We ran DFT (PBEsol) on S at the Σ5 (210)[001] symmetric tilt grain boundary in bcc W (1.11 solute atoms per nm²) (remark: the same calculation in r2SCAN missed its lab check) and found that its segregation energy at the most stable site, relative to the most stable site in bulk W (negative = bound) is -3.15 eV.